Simulation summary

the Σ3 (112)[1-10] symmetric tilt grain boundary in bcc Mo, pulled along its normal at 0 K with the lateral lattice held, 20-site bicrystal 2.7 Å across at its narrowest with boundaries 13 Å apart, 450 eV cutoff, strain counted from the clean bicrystal's length by r2SCAN => distance between the Mo-Mo neighbours that the load stretches most (at 0% strain) 2.77 Å, radius of the largest empty sphere between nuclei at 0% strain 1.9 Å